We ran HSE06 on the (110) CrTa3 surface (space group P4/mmm) (6.7 Å film) and found that its calculated band gap is 0.00 eV.
We ran r2SCAN+D3(BJ)-ATM on the (100) SnSrS2 surface (space group P21/m) (8.4 Å film) and found that its calculated band gap is 1.62 eV.
We ran HSE06+D3(BJ) on a nanosheet of Sn3Nb2S10 (space group C2/m) (1 layer) (remark: doubtful: differences from other cells or methods may come from unequal k-meshes, smearings or other settings) and found that its calculated band gap is 0.43 eV.
When the (110) surface of BaGeP2 (space group I-42d) (10.2 Å film) is calculated with HISS, the calculated band gap is 1.96 eV.
When the (010) Mo11Ti surface (space group Cmmm) (13.2 Å film) is calculated with HSE06, the calculated band gap is 0.00 eV.
When the (100) SnPd2Ca surface (space group Pna21) (11.2 Å film) is calculated with PBEsol, the calculated band gap is 0.00 eV.
When the (010) SnGeSi surface (space group Imma) (8.4 Å film, hydrogen-capped) is calculated with LDA, the calculated band gap is 0.31 eV.
When the (100) surface of ZrTi4Ir (space group C2/m) (16.1 Å film) is calculated with HSE06, the calculated band gap is 0.00 eV.
When the (110) Al5CuCo2Ru2 surface (space group P4/mmm) (8.4 Å film) is calculated with HSE06, the calculated band gap is 0.00 eV.
When alpha-PbO2-type GeO2 (space group Pbcn) is calculated with HLE16, the calculated band gap is 2.24 eV. In the lab, GeO2 (amorphous) shows an optical gap of 5.6 eV (absorption edge, fused glass).
When the (001) surface of Ir5Rh4 (space group Immm) (17.1 Å film) is calculated with rev-vdW-DF2, the calculated band gap is 0.00 eV.
We ran HSE12 on Al2InBAs4 (space group R3m) and found that its calculated band gap is 0.36 eV.
When In2Co (space group I4/mcm) is calculated with HSE06, the calculated band gap is 0.00 eV.
When the (10-10) ZnAu4LaMg2 surface (space group R-3m) (6.5 Å film) is calculated with HSE06, the calculated band gap is 0.00 eV.
We ran HISS on the (001) cadmium diarsenide surface (space group P41212) (20.6 Å film) and found that its calculated band gap is 1.94 eV. In experiments on bulk CdAs2 (I4122), the band gap is 1.0 eV (approximate value, crystalline).
We ran PBEsol on BaIrRhB2 (space group I-4m2) and found that its calculated band gap is 0.00 eV.